Calculated properties

- HfPdAgIn (F-43m, No. 216): r2SCAN ΔH_f -0.4 eV atom⁻¹